CY3 (C2/m) was studied in r2SCAN+D4, where its average volume per atom equals 25.8 Å³ per atom.

AlNiTh (P-62m) was studied in r2SCAN, where its ρ equals 9.10 g/cc, its energy above the convex hull of competing phases equals -55 meV/atom, its cohesive energy equals 5.33 eV per atom and its electronic density of states at the Fermi level N(EF) equals 0.37 per eV per atom.